crystal; space group; theory; occupation n_3p per K atom; band center ε_3p − E_VBM of occupied K states [eV]; occupation n_4s per Ga atom; band center ε_4s − E_VBM of occupied Ga states [eV]; occupation n_4p per Ga atom; occupation n_6s per Bi atom
orthorhombic K3GaBi2; Ibam; r2SCAN+rVV10; 6.0; -14.90; 1.2; -5.74; 2.0; 1.7